compound, space group, system, functional, remark, result
antipolar orthorhombic Hf0.5Zr0.5O2 (space group Pbca) in which lanthanum substitutes for 3.12% of the cations and hydrogen for 1.56% of the anions, -, "no applied stress, one SQS realization with cell contents Zr16Hf15LaO63H", r2SCAN+rVV10, -, volume per cation site 33.57 Å³
amorphous In-Ga-Zn-O (In:Ga:Zn = 1:1:4), -, "Ga atom (neighbours O at 1.83, 1.85 and 1.87 Å; H at 1.61 Å; nearest metal Zn at 2.97 Å; 1.61 Å from the defect) at an O vacancy holding one H (charge -1; as H on metal; the missing O was bonded to 1 In, 1 Ga and 2 Zn; nearest metals Ga at 1.9 Å, Zn at 2.1 Å, In at 2.4 Å, Zn at 2.6 Å and In at 3.3 Å)", r2SCAN ΔSCF, "not checked against measurements; a learned potential made the glass; it may ionize in a larger cell; metals trap two of the electrons, and in HSE06 such forms are almost never as stable as charge +1; without the cell's charged background, about 0.2 eV higher per unit of positive charge", XPS chemical shift ΔE_b of the Ga 2p level relative to its mean in the defect-free film 0.20 eV
clean (100) facet of the cubic polymorph of TaN (distorted structure), -, "surface Ta atom (bonded to 4 N, and to Se of the adsorbate; 0.6 Å below the adsorbate-free surface's top heavy atom) beside reacted H2Se (split into HSe (on Ta) and H (on N)), 0.65 nm⁻² coverage", RPBE ΔSCF on r2SCAN+rVV10 geometries, "its lab check passed, but had no case like this; the thin slab distorts; the surface is metastable, as it has a lower form; the slab is probably too thin, so it may be 0.4 eV off; other products may be lower", tantalum 4f7/2 core-electron binding energy shift (ΔCEBE) from the same level in the substrate -0.62 eV
4H-carborundum, P63mc, "Rh substitutional on C, polytype 4H, site C(k), defect charge -1, Rh off-site after relaxation, defect density 1e20 cm^-3, scattering by free carriers excluded, direction-averaged", HSE06 (partly with r2SCAN force constants) + T-matrix and Boltzmann transport, "the same calculation in r2SCAN missed its lab check on dopants that give free carriers; the defect's scattering is probably a little low; from a small supercell, whose images affect the defect strongly", lattice thermal conductivity reduction at 300 K 69 %; increase in thermal resistivity at 300 K 4.6 m K/kW
4-cation-layer free-standing (110) slab of α-PbO2-structured GeO2 (Pbcn), -, "Miller indices referred to a 4.3 × 5.3 × 4.8 Å cell, 3 H2O adsorbed per 33 Å² surface cell on each side", LDA on r2SCAN+rVV10 geometries, not checked against measurements, E − E(bulk P42/mnm rutile + free H2O) at 0 K -193.7 meV per cation; energy of the bulk counterpart above bulk rutile (P42/mnm) 91.3 meV per cation
adsorbate-free wurtzite-type ZnO(10-10), -, "N atom (in C6H18N3Zr; bonded to 2 C and Zr) of the adsorbed product of the step Zr(NMe2)4 → Zr(NMe2)3* + NMe2*, 0.75 nm⁻² coverage", r2SCAN+rVV10, the product may have lower forms, N-C bond length (min) 1.44 Å; largest bonded N–C distance 1.45 Å; length of the N–Zr bond 2.07 Å; z − z(top heavy atom of the adsorbate-free surface) 3.5 Å
gallium mononitride, -, "B substitutional on Ga paired with Be in an interstitial position, charge +2, Cs symmetry, local vibrational mode: the 2nd highest of 13, mainly a stretch of N-Be", HSE06 at r2SCAN's lattice, -, ω_harm 851 cm^-1
amorphous indium gallium oxide with an atomic In:Ga ratio of 1:5, -, "Ga atom (bonded to 4 O and 1 H; to 4 O without the defect; 2.11 Å from the defect) at interstitial H (charge -1; as H on metal; nearest metals Ga at 1.6 Å, Ga at 2.1 Å, In at 2.9 Å, Ga at 3.0 Å and Ga at 3.0 Å)", DFT-r2SCAN, such values missed their lab check; a learned potential made the glass; usually not the lowest form at this charge, ⁷¹Ga NMR quadrupolar coupling parameter C_Q -12.5 MHz; asymmetry parameter of the nuclear quadrupole interaction 0.72
H interstitial in 4:1:1 (In:Sn:Zn) amorphous In-Sn-Zn oxide, -, average of all samples, r2SCAN + transition-state theory, "a learned potential made the glass; the activation energy is too high, to judge by measurements on In-Ga-Zn oxides", "log10(D [cm²/s]) (q = +1, T = 100 °C) -16.9; log10(D [cm²/s]) (q = +1, T = 200 °C) -13.6; log10(D [cm²/s]) (q = +1, T = 300 °C) -11.5; log10(D [cm²/s]) (q = +1, T = 400 °C) -10.0"
amorphous SiO2 with 4.1 F per nm², -, "etch step (*O)2SiF2 + COF2(g) → (*O)SiF3 + *OCOF (COF2 breaking the Si-O back bond; once the site has reacted with 1 HF), at the Si that starts bonded to F at 1.56, F at 1.57, O at 1.60 and O at 1.60 Å, whose 1.60 Å bond breaks, 1.45 nm² cell", transition-state theory on rev-vdW-DF2//r2SCAN+rVV10, "r2SCAN+rVV10 missed its lab check on barriers; one patch of a glass that a learned potential made; one site of one small amorphous model; the surface is metastable, as it has a lower form", "log10 reaction rate (s⁻¹ per free site, from gas, 1 Torr, 25 °C) -23.9; log10 reaction rate (s⁻¹ per free site, from gas, 1 Torr, 250 °C) -13.5; log10 reaction rate (s⁻¹ per free site, from gas, 1 Torr, 600 °C) -7.8; log10 of the rate constant in s⁻¹ for passage from the adsorbed state through the TS at 25 °C -18.3; log10 of the rate constant in s⁻¹ for passage from the adsorbed state through the TS at 250 °C -5.7; log10 of the rate constant in s⁻¹ for passage from the adsorbed state through the TS at 600 °C 1.0"
bare Ir(111), -, "band of the skeletal bend at N bonded to two C and two Ir (mixed with the skeletal bend at Ir bonded to 9 Ir and N; antisymmetric Ir-N stretch of N bonded to two C and two Ir; the 2nd highest in wavenumber of 3 such; one mode per cell) at the reacting site after the step Ti(NMe2)4 → Ti(NMe2)3* + NMe2*, 1.0 nm² cell", r2SCAN+rVV10, not checked against measurements; the product may have lower forms, I_IR per cell (E ⊥ surface) 0.1 km/mol
reactant complex of the gas-phase ligand exchange PtH(CH3)2Cp + BH3 → PtH2(CH3)Cp + BH2CH3, -, singlet spin state, ωB97X-D3(BJ), -, separation of the boron and carbon atoms between which the reaction forms a bond 3.16 Å; MBO of the B–C bond that forms in the reaction 0.00
the reaction MoCp(CO)2(NO)* → Mo(CO)2(NO)* + (Cp)* on Mo(110) precovered with 4.6 NH per nm², -, 1.75 nm² cell, r2SCAN+rVV10//rev-vdW-DF2, "the same calculation in rev-vdW-DF2 missed its lab check on clean surfaces' barriers; the barrier may be far too high, as the path may not begin at the reactant's lowest pose; DFT didn't follow the whole path; the clean surface's value is doubtful", "change in transition-state energy from the clean surface, with both energies relative to the gas 0.69 eV"
zirconium(IV) carbide, Fm-3m, "Ir in solid solution, rich limits from the elemental reference phases or the onset of spontaneous vacancy formation, neglecting secondary compound phases", DFT-r2SCAN, this method missed its lab check; this route is in doubt, "Zr-rich equilibrium activation enthalpy of diffusion via V_Zr, with its most stable site as the zero of energy 10.51 eV; equilibrium E_a for Zr-vacancy-assisted diffusion from the ground-state site, C-rich 9.37 eV"
TiN(001)/monoclinic HfO2(010)/TiN(001) capacitor with excess oxygen (3.7 atoms/nm²), -, N atom (bonded to 5 Ti at 2.04 to 2.11 Å; 2.2 Å from the defect's centre; 4.2 Å into the electrode from the electrode's other outer plane) at a Ti vacancy (4.2 Å into the electrode from the electrode's outer plane) in a stack, PBEsol ΔSCF on r2SCAN geometries, atoms' shifts narrowly missed their lab check; one small model of the interface, defect-induced shift in the N 1s binding energy of the same atom -0.57 eV; initial-state contribution to the N 1s core-level shift relative to the same atom without the defect -0.52 eV; core-hole screening contribution to the N 1s shift with respect to the same atom in the absence of the defect -0.05 eV
clean NiSi(010) slab (Miller indices referred to the Pnma cell with b shortest), -, "C atom (bonded to 3 H and C; one of 2 alike) of intact adsorbed SiH3(NEt2), 0.89 nm⁻² coverage", r2SCAN+rVV10, "the thin slab distorts; the surface is metastable, as it has a lower form", C-H bond length (min) 1.09 Å; largest bonded C–H distance 1.10 Å; bond length d(C-C) 1.51 Å; z − z(top heavy atom of the adsorbate-free surface) 3.0 Å
Si(001)-(2×1) surface terminated with chlorine except at the reaction site, -, "band of the Si-Si stretch of SiH bonded to two Cl and Si (mixed with the motion of the slab's own bonds; symmetric Si-Cl stretch of Cl bonded to Si; one mode per cell) at the reacting site after the step SiHCl3(g) → SiHCl2* + Cl* (at the two atoms of one dimer (bare Si and bare Si)), lateral cell size 2.4 nm²", rev-vdW-DF2, "not checked against measurements; the product may have lower forms; less sure, as it couples to atoms that were held", I_IR per cell (E ⊥ surface) 1.9 km/mol
β-Si3N4(0001) with surface group densities of 6.0 nm⁻² for NH2 and 6.0 nm⁻² for NH, -, "etch step (*N)2(*NH)Ti(NH2) + HF(g) + H2O(g) → (*N)2(*NH)TiF + H2O(g) + NH3(g) (HF replacing NH2, with H2O as the proton's relay; Ti in place of the reacting Si atom), periodic slab with a lateral area of 1.50 nm²", HSE06-D3(BJ)//r2SCAN+rVV10, r2SCAN+rVV10 missed its lab check on barriers; a higher saddle may lie on the way; a proton is already shared or passed in the adsorbed state, E_act (adsorbed reactants → TS) 0.46 eV
"Ge(111), with one Cl on each top Ge atom", -, 1.25 nm² cell, HSE06//r2SCAN+rVV10, -, E_VBM − E_vac for the upper half of the slab -6.38 eV; E_CBM − E_vac for the slab's top half -5.29 eV
reaction 5 MoI4(g) + 3 SiCl4(g) + 6 H2(g) → Mo5Si3(s) + 10 I2(g) + 12 HCl(g), -, -, ωB97M(2) with measured sublimation enthalpies and rev-vdW-DF2's formation energy of the solid, the same calculation in ωB97M-V missed its lab check, ΔH(298 K) of reaction 9.53 eV
near-interface V_Si at the polar faces of 4H-SiC under nitrided SiO2, -, "1.3 Å into the 4H-SiC from interface 2, the C face, (000-1), of 4H-SiC against nitrided SiO2, at a site bonded to 2 C + 2 N", DFT-HSE06, one site in one model, "net spin polarization N↑ − N↓ in charge state 0 0.00 μ_B; shortest distance between neighboring atoms across the vacancy, N-C, charge state 0 1.34 Å"
tetragonal (P42/nmc) ZrO2 with Se on 6.25% of the anion sites, -, "stress-free, Zr32O60Se4 cell", HSE06 on r2SCAN+rVV10 geometries, "not checked against measurements; the tetragonal cell is distorted, and is tetragonal only on average", theoretical VBM–CBM gap (counting any defect levels) 3.15 eV
(0001)-oriented wurtzite Zn0.67Mg0.33O between shorted (110)-oriented tungsten electrodes, -, "8 ML (cation planes), zigzag-chain ordering of the minority cation, bcc W coherently strained to the film, one domain", r2SCAN+rVV10, "this method missed its lab check; the electrode is strained by up to 5.7%; an interface reacted; carriers spilled into the film in r2SCAN+rVV10, so barriers and fields reflect a pinned band edge, not the interface; includes any change in the interface's bonding", electron barrier change ΔΦ_n upon polarization switching (away from the electrode minus toward it) -0.70 eV; effective interfacial screening length -0.036 Å
"a single N adatom on bare WC(0001), ending in W", -, -, r2SCAN+rVV10, -, "distance to the closest W atom at the energetically most favorable site 2.01 Å; adatom z coordinate at its ground-state site, with the clean surface's topmost atom at z = 0 1.18 Å; net atomic charge from Bader analysis at the most stable site -1.34 e; magnitude of the adatom's Hirshfeld magnetic moment (spin only) at the lowest-energy site 0.00 μ_B"